Task: estimate the DFT-r2SCAN result for RePS [Pmn2_1, #31].
Answer: net spin moment 0.00 μB per atom

Q: What does DFT-HSE06 give for Li6BeON2 [R-3m]?
A: The E_form is -0.98 eV atom⁻¹.

Task: estimate the DFT-r2SCAN result for V3U2P [P6_3/mmc, #194].
Answer: net spin moment 0.00 μB per atom

Task: estimate the DFT-r2SCAN result for VRuP [P-62m].
Answer: average volume per atom 13.2 A^3/atom

Task: estimate the PET-MAD result for Au7Cu [C2/m, #12] (temperature: 800).
Answer: linear thermal expansivity α averaged over 300–800 K in MD with a foundation potential 25.6 ppm/K

Q: What does vdW-DF3-opt2 give for Au4Ho [I4/m, #87]?
A: The density ρ is 16.83 g/cm^3, the ΔE vs. competing phases is -23 meV atom⁻¹ and the total density of states (TDOS) at E_F is 0.29 per eV per atom.

Q: What does DFT-r2SCAN give for Na5NiO2(CO3) [Pmm2]?
A: The average volume per atom is 14.7 A^3/atom.

Task: estimate the DFT-HSE06 result for LuCsS2 [P6_3/mmc, #194].
Answer: E_form -1.98 eV atom⁻¹